Within r²SCAN, β-ZrSi (#63) is found to have a magnetic moment of 0.00 μB per atom.